Calculated properties

Calculations on orthorhombic PtSr2Ge (Amm2) (reaction: uptake_N2) with the RPA on a reaction (on r2SCAN's orbitals, with some energies from r2SCAN+rVV10) (remark: from its rivals) yield a RPA energy released on N2 uptake of 2.11 eV per molecule.

With the RPA on a reaction (on r2SCAN's orbitals, with some energies from r2SCAN), we obtain for Ca2CuGe2As (P3m1) (reaction: uptake_N2) (remark: from its rivals) a RPA energy released on N2 uptake of 1.68 eV per molecule.

With the RPA on a reaction (on r2SCAN's orbitals), we obtain for LiPt2Al (I4/mmm) (reaction: uptake_N2) a RPA energy released on N2 uptake of 1.61 eV per molecule.

With the RPA on a reaction (on r2SCAN's orbitals, with some energies from r2SCAN), we obtain for tetragonal NbGeAs (P4/nmm) (reaction: uptake_N2) (remark: from its rivals) a RPA energy released on N2 uptake of 1.91 eV per molecule.